First-principles data

r2SCAN run on Cd4ZnS4Te [I-4m2, #119] finished: unit-cell parameter a = 4.184 Å, cell parameter along the c axis = 29.53 Å, crystal density = 4.952 g/cm^3, mean nearest-neighbour distance = 2.528 Å
HSE06 run on Ga3AlPAs3 [Amm2, #38], +1.5% biaxial strain in the (001) plane finished: unit-cell parameter a = 4.040 Å, b = 8.080 Å, cell parameter along the c axis = 11.10 Å, crystal density = 4.507 g/cm^3, mean nearest-neighbour distance = 2.429 Å, minimum first-shell distance around Ga = 2.406 Å
r2SCAN run on Ta2WGeSi5 [C2, #5] finished: unit-cell parameter a = 4.743 Å, b = 8.308 Å, cell parameter along the c axis = 6.543 Å, crystal density = 9.774 g/cm^3, mean nearest-neighbour distance = 2.553 Å, conventional unit cell angle β = 90.15 degrees
r2SCAN run on LiF2H [P6_3/mmc, #194] finished: unit-cell parameter a = 2.958 Å, cell parameter along the c axis = 8.739 Å, crystal density = 2.303 g/cm^3, mean nearest-neighbour distance = 1.352 Å [measured: LiF2H (R-3m): density = 2.22 g/cm³]
HSE06 run on HgPbS2 [P-4m2, #115], at 2 GPa finished: unit-cell parameter a = 4.332 Å, cell parameter along the c axis = 6.277 Å, crystal density = 6.653 g/cm^3, mean nearest-neighbour distance = 2.617 Å, minimum first-shell distance around S = 2.555 Å, longest S–neighbour distance in the first coordination sphere = 2.806 Å
PBEsol run on B3NP2 [Imm2, #44] finished: unit-cell parameter a = 2.991 Å, b = 9.011 Å, cell parameter along the c axis = 4.234 Å, crystal density = 3.154 g/cm^3, mean nearest-neighbour distance = 1.714 Å
PBEsol run on Mg5Y [P2/m, #10] finished: unit-cell parameter a = 4.564 Å, b = 4.757 Å, cell parameter along the c axis = 7.013 Å, crystal density = 2.425 g/cm^3, mean nearest-neighbour distance = 3.135 Å, average distance from Y to its 12 nearest neighbors = 3.266 Å
r2SCAN run on LaCoAl5 [P4/mmm, #123], at 4.5 GPa finished: unit-cell parameter a = 4.213 Å, cell parameter along the c axis = 6.947 Å, crystal density = 4.481 g/cm^3, mean nearest-neighbour distance = 2.608 Å, minimum first-shell distance around Co = 2.460 Å, longest Co–neighbour distance in the first coordination sphere = 2.460 Å